DFT results

* LiBe2AlS4 in I-42m: r²SCAN E$_{form}$ -1.29 eV/atom
* tetragonal Sr$_4$Ag$_2$Mn$_3$O$_8$Se$_2$ in I4/mmm: r²SCAN E$_{form}$ -2.19 eV/atom
* monoclinic Ti$_4$Ta$_2$Ge$_3$C$_3$ in C2/c: r²SCAN E$_{form}$ -0.79 eV/atom
* orthorhombic NiCu$_3$ in Pmmm: r²SCAN E$_{form}$ 0.03 eV/atom
* monoclinic Au$_3$Bi$_2$Sb$_2$ in C2/m: r2SCAN+rVV10 E$_{form}$ 0.02 eV/atom
* Zr2PN in P63/mmc: r²SCAN E$_{form}$ -1.65 eV/atom
* tetragonal MgAgGa$_2$ in I4/mmm: r²SCAN E$_{form}$ -0.07 eV/atom
* tetragonal ZrPdCuSi$_2$ in I-4m2: r²SCAN E$_{form}$ -0.70 eV/atom